Simulation summary

Crystal  Symmetry  Functional  Result  experimental value
MgNi2O4  P4122  r2SCAN+U  calculated smallest direct band-gap energy E_g,dir 0.76 eV  -
MgCuP  F4̄3m, no. 216  DFT-HSE06  calculated smallest direct band-gap energy E_g,dir 1.84 eV  -
LiZnGeVN₄  I4̄, no. 82  DFT-HSE06  calculated smallest direct band-gap energy E_g,dir 3.04 eV; calculated band gap including spin-orbit coupling 2.69 eV  -
Zn₇In₅N₈  P3m1, no. 156  DFT-HSE06  calculated smallest direct band-gap energy E_g,dir 0.34 eV  -
BaCa(CO₃)₂  P2₁/m, no. 11  DFT-HSE06  calculated smallest direct band-gap energy E_g,dir 6.76 eV  -
Mg₂SnI₆  P3̄1m, no. 162  DFT-HSE06  calculated smallest direct band-gap energy E_g,dir 3.22 eV  -
LaYAl₂O₆  Pmn2₁, no. 31  DFT-HSE06  calculated smallest direct band-gap energy E_g,dir 6.37 eV; calculated band gap including spin-orbit coupling 6.34 eV; mass density 5.95 g/cm³; energy relative to the most stable decomposition products 28 meV atom⁻¹  -
normal spinel Mg2SnO4  Fd-3m  HSEsol  calculated smallest direct band-gap energy E_g,dir 3.86 eV; calculated band gap including spin-orbit coupling 3.85 eV; mass density 4.99 g/cm³; energy relative to the most stable decomposition products 40 meV atom⁻¹  density = 4.74 g/cm³